r²SCAN predicts that a two-dimensional (2D) nanosheet of BSe has a theoretical maximum gap around the Fermi energy of 2.989 eV and a theoretical gap between the highest occupied and lowest unoccupied levels of 2.989 eV. HSE06 predicts that a neutral Zr vacancy (4-fold site) in Zr3PbO8 [I-42m] (24-atom cell) has a mean outward relaxation of the nearest neighbours around the defect of 0.071 Å and a maximum host-atom displacement of 0.331 Å. MACE-MPA-0 (machine-learned potential) predicts that Ag3ScAs2O7N [P1] (middle dopant pair) (remark: doubtful: the cells may differ in a second way, such as a distortion that only some of them made, so their differences needn't come from the stated change) has an E(pair) − E(isolated defects) of -0.575 eV. HSE06 gives Na2SrS2 [P-3m1] a theoretical bandgap of 4.02 eV. vdW-DF-cx predicts that a tantalum atom occupying a titanium lattice site (Ta_Ti) in Ir7Ti4Si6 [Im-3m] (1/8 substitution) (remark: doubtful: it includes the strain energy of another functional's geometry) has a substitutional energy of 1.31 eV. GGA-PBEsol gives a neutral oxygen monovacancy (V_O) (1-fold site) in a sheet of CoTeMoO6 (cell size N_atoms = 36) (remark: not the ground state; doubtful) an electron affinity of 4.88 eV. r2SCAN+SOC gives Ag6Y2Ca [P6/mmm] an electronic density of states near the Fermi level (within about 0.2 eV) of 0.585 states/eV per atom. HSE06 predicts that a (100)-cut slab of Ga2Ru2La2C (~13 Å thick, indexed on the ordered crystal's axes, outermost Ga replaced by Al) has a theoretical bandgap of 0.00 eV.